Computed values

Compound; Space group; Theory; Result
SrZn2N2(01-11) slab; #164; r2SCAN meta-GGA; surface formation energy 0.71 J/m²
InAsSe; #62; TASK; theoretical E_g^dir − E_g (TASK) 0.02 eV
AlSeBr; #156; r2SCAN+rVV10; total magnetic moment per atom 0.00 Bohr magnetons per atom
Zr5Ni4P4; I4/m; r2SCAN meta-GGA; "density 7.03 g/cm3; formation energy with respect to competing phases 79 meV per atom; cohesive energy (E_coh) 5.78 eV/atom; DOS(E_F) 0.65 per eV per atom"
Cs5SnBiP2; #14; r2SCAN+rVV10; total magnetic moment per atom 0.00 Bohr magnetons per atom
MgMnS2; P-4m2; HSE06 hybrid DFT; theoretical band gap 4.07 eV
BaAg4Al4; I422; r2SCAN meta-GGA; ΔH_f -0.21 eV/atom
Nb3TeI7; #186; r2SCAN+D4; V/N 32.9 A^3/atom